## rhombohedral KBrCl2 (space group R-3m)
PBE0 results
volume: 30.1 Å³/atom

## orthorhombic CdCs2S2 (space group Ibam), +0.8% (010) biaxial strain
GGA-PBEsol results
volume: 34.1 Å³/atom

## tetragonal AuNi5 (space group P4/mmm)
BLYP results
volume: 12.9 Å³/atom

## tetragonal OsYGe3 (space group I4mm)
r2SCAN meta-GGA results
volume: 19.2 Å³/atom